BEEF-vdW gives strontium copper tin selenide (Sr2Cu2SnSe5) in C2/m a density of states within about 0.2 eV of the Fermi energy of 0.267 states/eV per atom.
PET-OMAD-S (machine-learned potential) predicts that copper aluminum telluride (Cu3AlTe4) in I-42m has a lowest zone-center optical phonon frequency (negative if imaginary) of 52.86 cm-1.